{"compound": "MgYPd5As2", "space_group": "P4/mmm", "method": "r2SCAN meta-GGA", "ΔHf [eV atom⁻¹]": -0.77}
{"compound": "Bi3ScO6", "space_group": "R-3", "method": "DFT (PBEsol)", "ΔHf [eV atom⁻¹]": -1.84}